Ag₂CdGeSe₂Te₂ (Fmm2, orthorhombic) | r²SCAN+rVV10 (remark: doubtful: it includes the strain energy of another functional's geometry) | heat of formation -0.24 eV atom⁻¹